Calculated properties

Task: estimate the HSE06 ΔSCF on r2SCAN geometries result for the C-Ge pair (C_O–Ge_Zr) in monoclinic zirconia (charge -2, on the O site with 4 Zr at 2.15 to 2.27 Å, atom: Zr with 6 O at 2.07 to 2.29 Å and 1 C at 2.26 Å, 2.3 Å from the defect) (remark: such values missed their lab check, which had only other elements).
Answer: Zr 3d core-electron binding energy shift (ΔCEBE) relative to the pristine lattice -1.39 eV

Q: What does HSE06 ΔSCF on r2SCAN geometries give for F on O's site next to N on O's site in HfZrO4 (space group Pc) (polar orthorhombic phase, Hf and Zr in alternate (001) planes, charge -2, on the O site with 2 Zr at 2.04 to 2.16 Å and 1 Hf at 2.13 Å and the O site with 2 Hf at 2.12 to 2.24 Å and 2 Zr at 2.15 to 2.26 Å, atom: Zr with 5 O at 2.11 to 2.29 Å, 1 N at 2.13 Å and 1 F at 2.23 Å, 2.1 Å from the defect) (remark: such values missed their lab check, which had only other elements)?
A: The Zr 3d core-electron binding energy shift (ΔCEBE) relative to the pristine lattice is -1.89 eV.

Q: What does PBEsol ΔSCF on HSE06 geometries give for a Zr atom (bonded to 7 O at 2.04 to 2.79 Å; 3.7 Å into the amorphous Hf0.5Zr0.5O2 from the interface) in a stack of amorphous SiO2 with an amorphous Hf0.5Zr0.5O2 overlayer (remark: atoms' shifts narrowly missed their lab check; one small model of the interface)?
A: The Zr 3d binding energy shift relative to the average inside the amorphous Hf0.5Zr0.5O2 is 0.36 eV, the initial-state Zr 3d CLS (vs. a-Hf0.5Zr0.5O2 interior average) is 0.36 eV and the final-state (relaxation) component of the Zr 3d chemical shift referenced to the mean peak position inside the amorphous Hf0.5Zr0.5O2 is 0.00 eV.